Within DFT-PBEsol, Ga5P3Sb2 in R3m is found to have a lowest zone-center optical phonon frequency (negative if imaginary) of 35.75 cm^-1, a direction-averaged lattice contribution to the thermal conductivity at 300 K of 17.09 W/m-K, a κph(300 K) perpendicular to the c axis of 20.23 W/m-K and an average lattice thermal conductivity of the isotopically pure crystal at 300 K of 17.51 W/m-K.

Co1 Mn1 in #166 was studied in DFT-HSE06, where its calculated energy gap equals 0.00 eV.

Within revTPSS, Hg2 S1 Se1 Te2 Zn2 in #35 is found to have a calculated energy gap of 0.00 eV.

Cu3Sn4 in C2/m (on the lattice of Au3Sn4) was studied in SevenNet-l3i5 (machine-learned potential), where its lowest zone-center optical phonon frequency (negative if imaginary) equals 30.66 cm^-1.

Within AM05, Cu3 Hf3 In2 Mg3 Zn1 in #44 is found to have an average DOS within approximately ±0.4 eV of the Fermi level of 0.338 states/eV per atom.

Hf3 S3 Se1 Te2 in #157 was studied in r2SCAN+SOC (remark: doubtful: it includes the strain energy of another functional's geometry), where its ΔEf equals -1.48 eV per atom.

Within DFT-HSE06, LaFe2C2 in Fmmm is found to have an average DOS within approximately ±0.4 eV of the Fermi level of 0.321 states/eV per atom.

Mg1 Se2 Sn1 in #156 was studied in DFT-r2SCAN, where its ΔEf equals -0.88 eV per atom.

F6 Fr1 Pt1 in #166 was studied in r2SCAN-L, where its volume per atom equals 18.3 A^3/atom.

Cd2 S3 Se1 Zn2 in #38 was studied in PBE0-1/3+SOC, where its calculated lowest direct bandgap equals 3.318 eV.

Within PET-OMAD-S (machine-learned potential), Rh1 Ti2 Zn1 in #225 is found to have a bulk modulus B0 of 155 GPa.

Within DFT-PBEsol, Co3IrGe4 in Pm is found to have a volume per atom of 13.3 A^3/atom.

Within GFN1-xTB (tight binding), gallium nitride (uniaxially strained by +2.4% along [1-100], zero transverse strain) is found to have a strain energy Es of 3.963 meV/atom and a uniaxial stress (+ tensile, − compressive) of 4.002 GPa.

F6 Ni1 Tl1 in #148 was studied in r2SCAN+rVV10, where its ΔEf equals -1.96 eV per atom.

Within DFT-PBEsol, Ag1 Hf1 Mg1 Zr1 in #99 is found to have an electron-phonon resistivity at 300 K of 19.3 uOhm cm.

BaAs2Bi in C2/m was studied in HISS, where its calculated lowest direct bandgap equals 1.280 eV and its directionally averaged hole effective mass (harmonic mean) equals 0.755 m_0.